r²SCAN predicts that Al3AsSb2(10-10) (space group No. 186) (7.3-Å-thick slab) has a specific surface energy of 0.6 J/m^2.

PBEsol gives intermetallic TiPdAl(10-10) (space group No. 194) (11.5-Å-thick slab) a WF of 4.9 eV.

SevenNet-0+D3(BJ) (machine-learned potential) predicts that Mg4HfZrTi2O12 (space group No. 146) has a formation energy per atom of -3.1 eV/atom.

r²SCAN predicts that Sc6GeTe4S (space group C2/m) has a density of electronic states g(E) within roughly 0.4 eV on either side of the Fermi level of 0.544 states/eV per atom, a G_VRH of 40.37 GPa, an isotropic Young's modulus in the Voigt–Reuss–Hill (VRH) scheme of 100.9 GPa, a ΔH_mix relative to Sc6GeS5 (C2/m) and Sc6GeTe5 (C2/m) of 32.74 meV atom⁻¹, a Poisson's ratio (Hill) of 0.249 and a longitudinal acoustic velocity (polycrystalline average) of 4.824 km/s.